Calculated properties

We ran r2SCAN meta-GGA on a (110) slab of AgCuNiSn (#216) (slab thickness = 8.9 Å) and found that its surface energy γ is 0.9 J/m^2.

We ran DFT-LDA on the (100) surface of YCuCoP2 (I-4m2) (7.7 Å film) (remark: doubtful: it includes the strain energy of another functional's geometry) and found that its surface energy γ is 1.8 J/m^2.

When the (100) surface of InGaSb2 (Pmn21) (4.5 Å film) is calculated with r2SCAN meta-GGA, the surface energy γ is 0.4 J/m^2.

When the (001) surface of HfTiO4 (P-421m) (6.2 Å film) is calculated with SevenNet-l3i5 (machine-learned potential), the surface energy γ is 0.9 J/m^2.

When a (001) slab of rock-salt PSc (slab thickness = 8.0 Å) is calculated with MACE-MPA-0 (machine-learned potential), the surface energy γ is 0.9 J/m^2.

We ran PBEsol+D3(BJ) on the (311) surface of antifluorite Mg2Ge (Fm-3m) (13.4 Å film) and found that its surface energy γ is 1.5 J/m^2.

When a (11-20) slab of AlILiP (#160) (slab thickness = 4.2 Å) is calculated with DFT-LDA (remark: doubtful: the cells may differ in a second way, such as a distortion that only some of them made, so their differences needn't come from the stated change), the surface energy γ is -0.3 J/m^2.

When a (100) slab of CGe2Si2Sn (#119) (slab thickness = 3.7 Å) is calculated with PET-OMAD-S (machine-learned potential), the surface energy γ is 0.7 J/m^2.